First-principles data

Calculations on Fe₃CoNi₄ in C2/m with EAM (force field) yield a mean atomic volume of 11.2 Å³/atom.
Calculations on Ti3Fe4In in P4/mmm with PBEsol yield a reflectance R at λ = 589 nm of 58.89 %, an optical constant n at 589 nm of 4.284, an extinction coefficient k at 589 nm of 3.710, an optical constant n at 193 nm of 1.110 and an extinction coefficient k at 193 nm of 2.284.
With rev-vdW-DF2, we obtain for Ti₂Pd₃NiGe₃ in Amm2 (remark: doubtful: it includes the strain energy of another functional's geometry) a formation energy per atom of -0.49 eV per atom.
With LDA, we obtain for BaCu2Sb2 in P4/nmm a N(E) within ~0.2 eV of E_F of 0.362 states/eV per atom.
With PET-MAD-S 1.6 (machine-learned potential), we obtain for Ag2F3 in R-3c (started as R-3c) a mean atomic volume of 14.5 Å³/atom.
Calculations on NiCu₄ in P4₂/m (12 GPa) with SCAN yield a N(E) within ~0.4 eV of E_F of 0.442 states/eV per atom.
With r2SCAN, we obtain for Zr₄Ti₄Ag₃Hg in I4mm a formation energy per atom of -0.08 eV per atom.
Calculations on LaSH in P6̄m2 with WC yield a formation energy per atom of -1.64 eV per atom.
Calculations on ordered Mg₀.₂Cd₀.₈Se in I4̄ with WC yield a calculated bandgap energy of 0.85 eV.
Calculations on Mn₂Ni₄PtPd in Pmmm (+2.25% (001) biaxial strain) with MS-PBEl yield a total magnetic moment per atom of 1.37 Bohr magnetons per atom.
With SCAN+rVV10, we obtain for β-cristobalite SiO₂ in I4̄2d (+1.2% (100) biaxial strain) a calculated bandgap energy of 6.34 eV. Measurements on unstrained SiO2 (phase not stated) find a band gap of 9.0 eV (300 K).
With HSE06, we obtain for Ti₂ZnGa₃ in Cmmm a lowest zone-center optical phonon frequency (negative if imaginary) of 130.0 1/cm.